When a surface Zr atom (bonded to 6 O, and to F of the adsorbate; 1.7 Å below the adsorbate-free surface's top heavy atom; one of 3 alike) beside reacted NF3 (split into NO (with O from the slab, with no bond to the surface) and 3 × F (on Zr)) on (1̄11)-oriented monoclinic ZrO₂ after surface hydroxylation (4.5 × 10¹⁴ OH/cm² in bridging sites) (adsorbed at an areal density of 0.75/nm²) is calculated with HSE06 ΔSCF on r2SCAN+rVV10 geometries (remark: its lab check passed, but had no case like this; its calibration, in a metal, may not carry over; other products may be lower; less sure for a transition metal in a compound), the binding energy Eb of the zirconium 3d5/2 level with respect to the vacuum level of the surface without adsorbates (calibrated to one measured line) is 186.41 eV.